Calculated properties

a free-standing (001) film of 4 cation layers cut from polar orthorhombic (Pca21) HfO2, polar axis c, with 2 H2O taken up on each face and 1 × (H⁺ taken off on the positive face and H⁺ added on the negative face) per 26 Å² cell by one-shot HSE06 on r2SCAN+rVV10 orbitals and geometries (remark: not checked against measurements) => surface formation energy (mean of both faces, relative to the crystal and free H2O at 0 K) -0.10 J/m^2, energy with respect to the bulk monoclinic (P21/c) phase and isolated H2O at 0 K 32.0 meV per cation, energy of the parent bulk crystal relative to the bulk monoclinic (P21/c) phase 71.9 meV per cation
antipolar Pbca ZrO2 (100) slab in vacuum (6 cation layers), indexed on a 10.1 × 5.3 × 5.1 Å cell, with 1 × (O replaced by 2 Cl) on each face per 27 Å² cell by r2SCAN+rVV10 (remark: not checked against measurements) => surface formation energy (mean of both faces, relative to the crystal and free HCl and H2O at 0 K) 1.10 J/m^2, energy measured from bulk monoclinic (P21/c) and reservoirs of free HCl and H2O at 0 K 327.1 meV per cation, energy of the parent bulk crystal relative to the bulk monoclinic (P21/c) phase 21.0 meV per cation, surface reaction energy for HCl on the bare film, per O swapped for 2 Cl with H2O eliminated (negative if downhill) -1.701 eV, magnitude of the vacuum-level step across the film 0.00 eV, ionization potential change ΔI compared with the bare slab (bulk valence band top to vacuum level, both faces averaged) 1.26 eV
unsupported 8-cation-layer Hf0.5Zr0.5O2 (-101) slab cleaved from the monoclinic P21/c phase, Hf and Zr in alternate planes, with 3 × (O replaced by NH) on each face per 35 Å² cell by one-shot HSE06 on r2SCAN+rVV10 orbitals and geometries (remark: not checked against measurements) => surface formation energy (mean of both faces, relative to the crystal and free NH3 and H2O at 0 K) 2.68 J/m^2, energy measured from bulk monoclinic (P21/c) and reservoirs of free NH3 and H2O at 0 K 731.7 meV per cation, reaction energy relative to the bare film per O replaced by NH, with NH3 consumed and H2O released (negative if favorable) 0.920 eV